Simulation summary

PdTe2 (palladium ditelluride) in P-3m1, No. 164 was studied in r2SCAN, where its ρ(300 K) for 8 nm × 8 nm wire from r2SCAN equals 39.8 μΩ·cm. Within r2SCAN, Ti4AlGeC2 in P-6m2, No. 187 is found to have a ρ(300 K) for 8 nm × 8 nm wire from r2SCAN of 26.0 μΩ·cm. Within r2SCAN, rock-salt ScS in Fm-3m is found to have a ρ(300 K) for 8 nm × 8 nm wire from r2SCAN of 39.4 μΩ·cm. NaSr3N in P63/mmc was studied in r2SCAN, where its ρ(300 K) for 8 nm × 8 nm wire from r2SCAN equals 38.1 μΩ·cm. Hf2TcOs in Fm-3m was studied in r2SCAN, where its ρ(300 K) for 8 nm × 8 nm wire from r2SCAN equals 20.2 μΩ·cm. LiYTl2 in Fm-3m, No. 225 was studied in r2SCAN, where its ρ(300 K) for 8 nm × 8 nm wire from r2SCAN equals 33.9 μΩ·cm. YAuSi in P-6m2, No. 187 was studied in r2SCAN, where its ρ(300 K) for 8 nm × 8 nm wire from r2SCAN equals 46.9 μΩ·cm. KCu10Se2 in P4/mmm, No. 123 was studied in r2SCAN, where its ρ(300 K) for 8 nm × 8 nm wire from r2SCAN equals 29.9 μΩ·cm. MgAu5 in P-62m, No. 189 was studied in r2SCAN, where its ρ(300 K) for 8 nm × 8 nm wire from r2SCAN equals 16.9 μΩ·cm. Within r2SCAN, Na4AlGe in P4/nmm, No. 129 is found to have a ρ(300 K) for 8 nm × 8 nm wire from r2SCAN of 30.1 μΩ·cm. Within r2SCAN, La3Nb2N6 in I4/mmm, No. 139 is found to have a ρ(300 K) for 8 nm × 8 nm wire from r2SCAN of 52.9 μΩ·cm. Within r2SCAN, SrPd2Zn2 in I4/mmm, No. 139 is found to have a ρ(300 K) for 8 nm × 8 nm wire from r2SCAN of 23.2 μΩ·cm. Within r2SCAN, SrOsPH in P4/nmm, No. 129 is found to have a ρ(300 K) for 8 nm × 8 nm wire from r2SCAN of 35.2 μΩ·cm. YCuZn in Imm2, No. 44 was studied in r2SCAN, where its ρ(300 K) for 8 nm × 8 nm wire from r2SCAN equals 40.0 μΩ·cm. Within r2SCAN, SrPd5 in P6/mmm, No. 191 is found to have a ρ(300 K) for 8 nm × 8 nm wire from r2SCAN of 23.4 μΩ·cm. Y3GaBr3 in Pm-3m, No. 221 was studied in r2SCAN, where its ρ(300 K) for 8 nm × 8 nm wire from r2SCAN equals 84.4 μΩ·cm.